DFT results

compound	symmetry	case	functional	remark	result
Sc2GaAlO6	Cm	-	GGA-PBE	doubtful	hole effective mass m_h* harmonically averaged over directions 2.263 m_e
ordered Sn0.25Si0.25Ge0.5O2	P-1	under biaxial strain of +1% in the (001) plane, other dimensions fixed	GGA-PBEsol	-	hole effective mass m_h* harmonically averaged over directions 1.494 m_e; strain energy per atom 2.879 meV atom⁻¹; avg. in-plane stress (+ = tension) 4.428 GPa
Ge3Si3N8	Pm	-	GGA-PBE	-	hole effective mass m_h* harmonically averaged over directions 1.348 m_e
MgLaScO4	I4mm	-	SCAN	doubtful	hole effective mass m_h* harmonically averaged over directions 2.529 m_e